DFT results

Q: What does PBEsol on HSE06 geometries give for Sb on N's site in wurtzite AlN (space group P63mc) (charge +1, spin 1/2, about C3v symmetry, nucleus: Sb with 4 Al at 2.39 to 2.55 Å, part of the defect and with the most spin)?
A: The quadrupole coupling eQVzz/h of ¹²¹Sb is -777 MHz and the net spin on the atom (in its Voronoi cell) is 0.396 electrons.

Q: What does rev-vdW-DF2 give for N in a subsurface interstitial site of stepped Ru(10-15) (N coverage of 1.0 atoms/nm², most favorable site 2.15 to 4.3 Å beneath the surface) (remark: this method missed its lab check on pure metals)?
A: The absorption energy (N taken from gaseous NH3 minus 3/2 H2, negative if exothermic) is 2.48 eV and the energy relative to N on the surface is 2.99 eV.